DFT results

Within r2SCAN meta-GGA, Pd2Al (#12) is found to have an average distance from the Al site to its 12 nearest neighbors of 2.761 Å.

CoNiAl2 (#11) was studied in r2SCAN meta-GGA, where its average distance from the Al site to its 12 nearest neighbors equals 2.593 Å.

Within r2SCAN meta-GGA, Mg4In4Al (#8) is found to have an average distance from the Al site to its 12 nearest neighbors of 3.134 Å.

Al3RhCo4Ir4 (P2/m) was studied in r2SCAN meta-GGA, where its average distance from the Al site to its 12 nearest neighbors equals 2.685 Å.